When the RP-type layered perovskite Sr2TiO4 ((001) film at +1% biaxial strain, space group I4/mmm, the ideal Ruddlesden-Popper cell's axes a ≤ b) is calculated with PBEsol on r2SCAN+rVV10 geometries (remark: not checked against measurements), the mean Sr Born charge Z* parallel to a is 2.37 e, the mean strontium dynamical effective charge along the b axis is 2.37 e, the ⟨Z*_cc⟩ of Sr is 2.72 e, the mean Ti Born charge Z* parallel to a is 6.91 e, the mean titanium dynamical effective charge along the b axis is 6.91 e and the ⟨Z*_cc⟩ of Ti is 5.25 e.
When SrTiO3 (perovskite, 8 f.u.) with 1 La-for-Sr and 1 Na-for-Sr substitutions (lowest arrangement found, stress-free, space group C2, pseudocubic axes a ≤ b ≤ c) is calculated with PBEsol on r2SCAN+rVV10 geometries (remark: not checked against measurements), the mean Sr Born charge Z* parallel to a is 2.51 e, the mean strontium dynamical effective charge along the b axis is 2.51 e, the ⟨Z*_cc⟩ of Sr is 2.58 e, the mean Na Born charge Z* parallel to a is 1.18 e, the mean sodium dynamical effective charge along the b axis is 1.18 e and the ⟨Z*_cc⟩ of Na is 1.19 e.
We ran PBEsol on r2SCAN+rVV10 geometries on SrTiO3 (perovskite) ((110) film at +1% biaxial strain, space group Cc, pseudocubic axes a ≤ b) (remark: not checked against measurements; its symmetry isn't settled) and found that its mean Sr Born charge Z* parallel to a is 2.54 e, its mean strontium dynamical effective charge along the b axis is 2.54 e, its ⟨Z*_cc⟩ of Sr is 2.56 e, its mean Ti Born charge Z* parallel to a is 7.11 e, its mean titanium dynamical effective charge along the b axis is 7.11 e and its ⟨Z*_cc⟩ of Ti is 6.57 e.
When SrHfO3 (perovskite) ((111) film at 0% biaxial strain, space group Pnma, pseudocubic axes a ≤ b ≤ c) is calculated with PBEsol on r2SCAN+rVV10 geometries (remark: not checked against measurements), the mean Sr Born charge Z* parallel to a is 2.47 e, the mean strontium dynamical effective charge along the b axis is 2.53 e, the ⟨Z*_cc⟩ of Sr is 2.53 e, the mean Hf Born charge Z* parallel to a is 5.73 e, the mean hafnium dynamical effective charge along the b axis is 5.71 e and the ⟨Z*_cc⟩ of Hf is 5.71 e.
When SrTiO3 (perovskite, 4 f.u.) with 1 Zn-for-Ti and 2 Nb-for-Ti substitutions (lowest arrangement found, stress-free, space group P1, pseudocubic axes a ≤ b ≤ c) is calculated with PBEsol on r2SCAN+rVV10 geometries (remark: not checked against measurements), the mean Sr Born charge Z* parallel to a is 2.55 e, the mean strontium dynamical effective charge along the b axis is 2.58 e, the ⟨Z*_cc⟩ of Sr is 2.59 e, the mean Nb Born charge Z* parallel to a is 6.94 e, the mean niobium dynamical effective charge along the b axis is 6.90 e and the ⟨Z*_cc⟩ of Nb is 6.88 e.
We ran PBEsol on r2SCAN+rVV10 geometries on perovskite SrSnO3 ((111) film at 0% biaxial strain, space group Pnma, pseudocubic axes a ≤ b ≤ c) (remark: not checked against measurements) and found that its mean Sr Born charge Z* parallel to a is 2.50 e, its mean strontium dynamical effective charge along the b axis is 2.54 e, its ⟨Z*_cc⟩ of Sr is 2.54 e, its mean Sn Born charge Z* parallel to a is 4.29 e, its mean tin dynamical effective charge along the b axis is 4.28 e and its ⟨Z*_cc⟩ of Sn is 4.28 e.
We ran PBEsol on r2SCAN+rVV10 geometries on a (001) SrTiO3/BaTiO3 perovskite SL (1 and 1 cation planes in turn, stress-free, space group Cm, pseudocubic axes a ≤ b) (remark: not checked against measurements) and found that its mean Sr Born charge Z* parallel to a is 2.56 e, its mean strontium dynamical effective charge along the b axis is 2.56 e, its ⟨Z*_cc⟩ of Sr is 2.60 e, its mean Ba Born charge Z* parallel to a is 2.80 e, its mean barium dynamical effective charge along the b axis is 2.80 e and its ⟨Z*_cc⟩ of Ba is 2.75 e.
We ran PBEsol on r2SCAN+rVV10 geometries on perovskite (SrTiO3)_4 containing 1 substitutional Hf at Ti positions ((111) film at -2% biaxial strain, space group P1, pseudocubic axes a ≤ b ≤ c) (remark: not checked against measurements; for one orientation of the dopants) and found that its mean Sr Born charge Z* parallel to a is 2.49 e, its mean strontium dynamical effective charge along the b axis is 2.52 e, its ⟨Z*_cc⟩ of Sr is 2.59 e, its mean Hf Born charge Z* parallel to a is 6.43 e, its mean hafnium dynamical effective charge along the b axis is 6.38 e and its ⟨Z*_cc⟩ of Hf is 6.54 e.
We ran PBEsol on r2SCAN+rVV10 geometries on perovskite (SrTiO3)_8 containing 4 substitutional Ca at Sr positions (one quasi-random cell, (001) film clamped to the lattice of SrRuO3, space group Pm, pseudocubic axes a ≤ b) (remark: not checked against measurements; for one orientation of the dopants) and found that its mean Sr Born charge Z* parallel to a is 2.66 e, its mean strontium dynamical effective charge along the b axis is 2.57 e, its ⟨Z*_cc⟩ of Sr is 2.47 e, its mean Ca Born charge Z* parallel to a is 2.47 e, its mean calcium dynamical effective charge along the b axis is 2.56 e and its ⟨Z*_cc⟩ of Ca is 2.57 e.
When SrTiO3 (perovskite, 8 f.u. cell, 3 La in place of Sr, 3 Al in place of Ti) (one quasi-random cell, stress-free, space group P1, pseudocubic axes a ≤ b ≤ c) is calculated with PBEsol on r2SCAN+rVV10 geometries (remark: not checked against measurements), the mean Sr Born charge Z* parallel to a is 2.59 e, the mean strontium dynamical effective charge along the b axis is 2.54 e, the ⟨Z*_cc⟩ of Sr is 2.78 e, the mean La Born charge Z* parallel to a is 4.20 e, the mean lanthanum dynamical effective charge along the b axis is 4.32 e and the ⟨Z*_cc⟩ of La is 4.15 e.
When Ruddlesden-Popper Sr5Ti4O13 ((001) film at -0.5% biaxial strain, space group Ccce, the ideal Ruddlesden-Popper cell's axes a ≤ b) is calculated with PBEsol on r2SCAN+rVV10 geometries (remark: not checked against measurements), the mean Sr Born charge Z* parallel to a is 2.48 e, the mean strontium dynamical effective charge along the b axis is 2.48 e, the ⟨Z*_cc⟩ of Sr is 2.66 e, the mean Ti Born charge Z* parallel to a is 7.22 e, the mean titanium dynamical effective charge along the b axis is 7.22 e and the ⟨Z*_cc⟩ of Ti is 6.34 e.
When SrZrO3 (perovskite) ((001) film at -3% biaxial strain, space group P21/m, pseudocubic axes a ≤ b) is calculated with PBEsol on r2SCAN+rVV10 geometries (remark: not checked against measurements), the mean Sr Born charge Z* parallel to a is 2.41 e, the mean strontium dynamical effective charge along the b axis is 2.45 e, the ⟨Z*_cc⟩ of Sr is 2.63 e, the mean Zr Born charge Z* parallel to a is 6.04 e, the mean zirconium dynamical effective charge along the b axis is 6.01 e and the ⟨Z*_cc⟩ of Zr is 5.70 e.
We ran PBEsol on r2SCAN+rVV10 geometries on SrTiO3 (perovskite, 4 f.u. cell, 1 La in place of Sr, 1 Al in place of Ti) (lowest arrangement found, (001) film at 0% biaxial strain, space group P1, pseudocubic axes a ≤ b) (remark: not checked against measurements; for one orientation of the dopants) and found that its mean Sr Born charge Z* parallel to a is 2.59 e, its mean strontium dynamical effective charge along the b axis is 2.53 e, its ⟨Z*_cc⟩ of Sr is 2.65 e, its mean La Born charge Z* parallel to a is 4.12 e, its mean lanthanum dynamical effective charge along the b axis is 4.38 e and its ⟨Z*_cc⟩ of La is 4.31 e.
We ran PBEsol on r2SCAN+rVV10 geometries on a (001) SrTiO3/LaAlO3 perovskite SL (1 and 1 cation planes in turn, stress-free, space group P4bm, pseudocubic axes a ≤ b) (remark: not checked against measurements) and found that its mean Sr Born charge Z* parallel to a is 2.54 e, its mean strontium dynamical effective charge along the b axis is 2.54 e, its ⟨Z*_cc⟩ of Sr is 2.98 e, its mean La Born charge Z* parallel to a is 4.34 e, its mean lanthanum dynamical effective charge along the b axis is 4.34 e and its ⟨Z*_cc⟩ of La is 4.04 e.
When Ruddlesden-Popper Sr3Ti2O7 with 1 Sr replaced by Ba per 2 formula units (stress-free, space group Cmmm, the ideal Ruddlesden-Popper cell's axes a ≤ b) is calculated with PBEsol on r2SCAN+rVV10 geometries (remark: not checked against measurements), the mean Sr Born charge Z* parallel to a is 2.41 e, the mean strontium dynamical effective charge along the b axis is 2.41 e, the ⟨Z*_cc⟩ of Sr is 2.80 e, the mean Ba Born charge Z* parallel to a is 2.80 e, the mean barium dynamical effective charge along the b axis is 2.80 e and the ⟨Z*_cc⟩ of Ba is 2.31 e.
When Ruddlesden-Popper Sr5Ti4O13 ((001) film clamped to the lattice of SrVO3, space group Ccce, the ideal Ruddlesden-Popper cell's axes a ≤ b) is calculated with PBEsol on r2SCAN+rVV10 geometries (remark: not checked against measurements), the mean Sr Born charge Z* parallel to a is 2.47 e, the mean strontium dynamical effective charge along the b axis is 2.47 e, the ⟨Z*_cc⟩ of Sr is 2.66 e, the mean Ti Born charge Z* parallel to a is 7.33 e, the mean titanium dynamical effective charge along the b axis is 7.33 e and the ⟨Z*_cc⟩ of Ti is 6.12 e.
When perovskite SrTiO3 with 1 Hf for Ti in 4 formula units ((001) film clamped to the lattice of SrRuO3, space group P4, pseudocubic axes a ≤ b) is calculated with PBEsol on r2SCAN+rVV10 geometries (remark: not checked against measurements; functionals give different space groups; for one orientation of the dopants), the mean Sr Born charge Z* parallel to a is 2.49 e, the mean strontium dynamical effective charge along the b axis is 2.49 e, the ⟨Z*_cc⟩ of Sr is 2.63 e, the mean Hf Born charge Z* parallel to a is 6.39 e, the mean hafnium dynamical effective charge along the b axis is 6.39 e and the ⟨Z*_cc⟩ of Hf is 6.46 e.
We ran PBEsol on r2SCAN+rVV10 geometries on SrTiO3 (perovskite, 4 f.u. cell, 1 Ta in place of Ti, 1 N in place of O) (lowest arrangement found, stress-free, space group P4, pseudocubic axes a ≤ b ≤ c) (remark: not checked against measurements) and found that its mean Sr Born charge Z* parallel to a is 2.53 e, its mean strontium dynamical effective charge along the b axis is 2.53 e, its ⟨Z*_cc⟩ of Sr is 2.54 e, its mean Ti Born charge Z* parallel to a is 6.97 e, its mean titanium dynamical effective charge along the b axis is 6.97 e and its ⟨Z*_cc⟩ of Ti is 6.83 e.
We ran PBEsol on r2SCAN+rVV10 geometries on SrTiO3 (perovskite, 4 f.u. cell, 1 La in place of Sr, 1 Al in place of Ti) (lowest arrangement found, (110) film clamped to the lattice of SrRuO3, space group P1, pseudocubic axes a ≤ b) (remark: not checked against measurements; for one orientation of the dopants; its symmetry isn't settled) and found that its mean Sr Born charge Z* parallel to a is 2.52 e, its mean strontium dynamical effective charge along the b axis is 2.58 e, its ⟨Z*_cc⟩ of Sr is 2.65 e, its mean La Born charge Z* parallel to a is 4.39 e, its mean lanthanum dynamical effective charge along the b axis is 4.13 e and its ⟨Z*_cc⟩ of La is 4.31 e.
We ran PBEsol on r2SCAN+rVV10 geometries on perovskite (SrTiO3)_8 containing 4 substitutional Ca at Sr positions (one quasi-random cell, stress-free, space group Pmm2, pseudocubic axes a ≤ b ≤ c) (remark: not checked against measurements) and found that its mean Sr Born charge Z* parallel to a is 2.47 e, its mean strontium dynamical effective charge along the b axis is 2.54 e, its ⟨Z*_cc⟩ of Sr is 2.67 e, its mean Ca Born charge Z* parallel to a is 2.58 e, its mean calcium dynamical effective charge along the b axis is 2.52 e and its ⟨Z*_cc⟩ of Ca is 2.49 e.
When perovskite (SrTiO3)_8 containing 5 substitutional Ca at Sr positions (one quasi-random cell, stress-free, space group Pm, pseudocubic axes a ≤ b ≤ c) is calculated with PBEsol on r2SCAN+rVV10 geometries (remark: not checked against measurements), the mean Sr Born charge Z* parallel to a is 2.51 e, the mean strontium dynamical effective charge along the b axis is 2.55 e, the ⟨Z*_cc⟩ of Sr is 2.48 e, the mean Ca Born charge Z* parallel to a is 2.44 e, the mean calcium dynamical effective charge along the b axis is 2.46 e and the ⟨Z*_cc⟩ of Ca is 2.54 e.
When SrTiO3 (perovskite) ((111) film clamped to the lattice of SrNbO3, space group Cc, pseudocubic axes a ≤ b ≤ c) is calculated with PBEsol on r2SCAN+rVV10 geometries (remark: not checked against measurements), the mean Sr Born charge Z* parallel to a is 2.56 e, the mean strontium dynamical effective charge along the b axis is 2.56 e, the ⟨Z*_cc⟩ of Sr is 2.56 e, the mean Ti Born charge Z* parallel to a is 6.21 e, the mean titanium dynamical effective charge along the b axis is 6.38 e and the ⟨Z*_cc⟩ of Ti is 6.40 e.
When anatase TiO2 with 1 Sr for Ti and 2 Ta for Ti in 8 formula units (lowest arrangement found, stress-free, space group P1, the ideal anatase cell's axes a ≤ b) is calculated with PBEsol on r2SCAN+rVV10 geometries (remark: not checked against measurements), the mean Sr Born charge Z* parallel to a is 2.43 e, the mean strontium dynamical effective charge along the b axis is 2.56 e, the ⟨Z*_cc⟩ of Sr is 2.82 e, the mean O Born charge Z* parallel to a is -2.94 e, the mean oxygen dynamical effective charge along the b axis is -2.95 e and the ⟨Z*_cc⟩ of O is -2.64 e.
When perovskite (SrTiO3)_4 containing 1 substitutional Zr at Ti positions ((111) film at +2% biaxial strain, space group P1, pseudocubic axes a ≤ b ≤ c) is calculated with PBEsol on r2SCAN+rVV10 geometries (remark: not checked against measurements; for one orientation of the dopants), the mean Sr Born charge Z* parallel to a is 2.51 e, the mean strontium dynamical effective charge along the b axis is 2.53 e, the ⟨Z*_cc⟩ of Sr is 2.57 e, the mean Zr Born charge Z* parallel to a is 6.50 e, the mean zirconium dynamical effective charge along the b axis is 6.47 e and the ⟨Z*_cc⟩ of Zr is 6.49 e.